| Compound | Space group | Case | Functional | Remark | Result |
|---|---|---|---|---|---|
| Cu8As(110) | No. 139 | - | r²SCAN | - | surface energy γ 1.31 J/m2 |
| Sc3AsTe2 | No. 15 | - | isotropic Eliashberg theory in r2SCAN | - | superconducting transition temperature from isotropic Eliashberg theory 0.0 K |
| Ca2Sr2As2O | No. 139 | - | r2SCAN+rVV10 | - | κ_ph,a (300 K, r2SCAN BTE) 4.70 W/m-K; phonon thermal conductivity along b at 300 K from r²SCAN Boltzmann transport calculations 4.70 W/m-K; c-axis κ_lat at 300 K from first-principles Boltzmann transport (r²SCAN) 3.34 W/m-K; thermal-conductivity-weighted median phonon mean free path at 300 K from r2SCAN BTE calculations 28.3 nm; isotopically pure average lattice thermal conductivity at 300 K (r2SCAN, BTE) 4.28 W/m-K; Γ_4ph/Γ_total of heat-carrying phonons at 300 K (r2SCAN, BTE) 11.5 % |
| Cs3Na2Cl5 | Immm | - | HSE | - | formation energy -2.00 eV atom⁻¹ |
| FeMgGe2O6 | No. 15 | temperature: 300 | r2SCAN+U | without scattering by spins | phonon thermal conductivity κ_ph in the direction where it is highest, from the Boltzmann equation with r2SCAN+U at 300 K 12.43 W/m-K; κ_l,avg (300 K, isotopically pure, BTE, r²SCAN+U) 8.94 W/m-K; a-axis lattice thermal conductivity κ_lat at 300 K (r2SCAN+U, phonon BTE) 7.31 W/m-K; lattice thermal conductivity along the b axis at 300 K (BTE, r2SCAN+U) 7.18 W/m-K; κ_L along c at 300 K (r2SCAN+U, phonon BTE) 11.07 W/m-K |
| NaTl3Te2 | C2/m | (40-1) surface | r2SCAN+rVV10 | - | surface energy γ 0.26 J/m2 |
| corundum-type Ta2Mg4O9 | - | - | HSE | - | a-axis lattice thermal conductivity at 300 K (BTE, HSE06) 6.86 W/m-K; lattice thermal conductivity along the b axis at 300 K from the Boltzmann transport equation with HSE06 6.86 W/m-K; c-axis κ_l at T = 300 K obtained by solving the BTE at the HSE06 level 7.84 W/m-K; thermal-conductivity-weighted median phonon mean free path at 300 K from HSE06 BTE calculations 56.8 nm; κ_L,avg (300 K, isotopically pure, BTE, HSE06) 7.23 W/m-K; 4ph share of the total scattering rate of heat-carrying phonons at 300 K (HSE06 phonon BTE) 3.8 % |
| MnCaSi | No. 129 | - | r²SCAN | - | bulk modulus 58 GPa |